crystal; space group; method; remark; result
CuGa2Sc4Zn; R-3m, no. 166; r²SCAN; metallic, and in good metals electrons carry most of the heat; "B/G ratio 1.68; longitudinal sound velocity 5.57 km s⁻¹; vt 3.21 km s⁻¹; average acoustic velocity 3.56 km s⁻¹; θD 403 K; minimum lattice thermal conductivity 0.96 W/m·K"
K3Pb2S6Ta; C2/m, no. 12; r²SCAN+rVV10; -; valence-band separation Ev1 − Ev2 1.01 eV
In2IrMg8; Immm, no. 71; r²SCAN; -; bulk modulus K 50 GPa
Cl6SnZr; P-31c, no. 163; r²SCAN+rVV10 shifted to the HSE06 gap; -; "refractive index in the long-wavelength limit 2.02; clamped-ion dielectric permittivity ε(∞) 4.07; refractive index at 589 nm 2.12; long-wavelength birefringence 0.159; optical anisotropy Δn (589 nm) 0.225; Abbe number 11"